Task: estimate the CCSD(T)//ωB97X-D3(BJ) result for the gas-phase reaction ZrHF3 + H2 → ZrH2F2 + HF (remark: the same calculation in ωB97M-V missed its lab check on transition metals' reaction enthalpies).
Answer: 298 K reaction enthalpy 221.4 kJ mol⁻¹

Task: estimate the PBE0-D3(BJ)//ωB97X-D3(BJ) result for the gas-phase protolysis Rh(MeCp)(chd) + CH3SH → Rh(CH3S)(chd) + MeCpH (MeCpH: 1-methylcyclopentadiene, chd: 1,3-cyclohexadiene) (remark: the same calculation in ωB97M-V missed its lab check on transition metals' reaction enthalpies).
Answer: 298 K reaction enthalpy 118.6 kJ mol⁻¹

Q: What does r2SCAN-D4//ωB97X-D3(BJ) give for the gas-phase reaction Rh(hfac)(CO) + CH3OH → RhH(CH3O)(hfac)(CO) (hfac: hexafluoroacetylacetonate) (remark: the same calculation in ωB97M-V missed its lab check on transition metals' reaction enthalpies)?
A: The 298 K reaction enthalpy is -65.9 kJ mol⁻¹.

Task: estimate the PBE0-D3(BJ)//ωB97X-D3(BJ) result for the gas-phase oxidative addition IrCp(CO) + GeH4 → IrH(GeH3)Cp(CO) (remark: the same calculation in ωB97M-V missed its lab check on transition metals' reaction enthalpies; strong spin-orbit coupling is left out).
Answer: 298 K reaction enthalpy -291.1 kJ mol⁻¹

Task: estimate the ωB97M-V//ωB97X-D3(BJ) result for the vapor-phase oxidative addition (OA) step Co(CO)2(NO) + HBr → CoHBr(CO)2(NO) (remark: this method missed its lab check on transition metals' reaction enthalpies; spin-contaminated; the path may end in a higher isomer of the product).
Answer: 298 K reaction enthalpy -44.6 kJ mol⁻¹, free enthalpy of reaction Δ_rG at 100 °C and 1 bar 12.1 kJ mol⁻¹, free enthalpy of reaction Δ_rG at 200 °C and 1 bar 27.9 kJ mol⁻¹, free enthalpy of reaction Δ_rG at 300 °C and 1 bar 43.7 kJ mol⁻¹ and free enthalpy of reaction Δ_rG at 400 °C and 1 bar 59.4 kJ mol⁻¹

Q: What does PBE0-D3(BJ)//ωB97X-D3(BJ) give for the abstraction reaction of Al(CH3CH(CH3)O)(CH3)2 with CF3 in the gas phase, yielding Al(CH3CH(CH2)O)(CH3)2 and CHF3?
A: The 298 K reaction enthalpy is -10.8 kJ mol⁻¹.

Task: estimate the PW6B95-D3(BJ)//ωB97X-D3(BJ) result for the gas-phase reaction BCl(NH2)2 + NH3 → B(NH2)3 + HCl.
Answer: 298 K reaction enthalpy 16.8 kJ mol⁻¹

Q: What does PBE0-D3(BJ)//ωB97X-D3(BJ) give for the gas-phase oxygen transfer Ir(hfac)(CO) + N2O → IrO(hfac)(CO) + N2 (hfac: hexafluoroacetylacetonate) (remark: the same calculation in ωB97M-V missed its lab check on transition metals' reaction enthalpies; strong spin-orbit coupling is left out)?
A: The 298 K reaction enthalpy is -198.1 kJ mol⁻¹.